Simulation summary

| compound | space group | system | method | result |
|---|---|---|---|---|
| Au2InSn2Sb | P-4m2 | neutral Sn-on-Sb antisite (SnSb), 24-atom supercell, elemental reference states | PET-MAD-S 1.6 (machine-learned potential) | defect formation energy -0.22 eV |
| HfTiSi2 | P21/m | (010) surface, 7.4 Å film | DFT-PBE | density of states within about 0.2 eV of the Fermi level 0.597 states/eV per atom |
| C49-TiSi2 | - | neutral vacant Ti site (VTi), 30 atoms/cell | DFT-r2SCAN | density of states within about 0.4 eV of the Fermi level 0.263 states/eV per atom |
| L10 NiPt | P4/mmm | (110) surface, 11.5 Å film | DFT-PBE | density of states within about 0.2 eV of the Fermi level 1.508 states/eV per atom; spin polarisation near the Fermi level -56.08 %; largest spin moment on one atom 0.813 μB |